DFT results

Task: estimate the PBE result for Br1 N1 Nb1 in #156.
Answer: calculated band-gap energy 0.0 eV

Q: What does LDA give for Cd3F2Br4 in I4/mmm?
A: The calculated band-gap energy is 1.8 eV.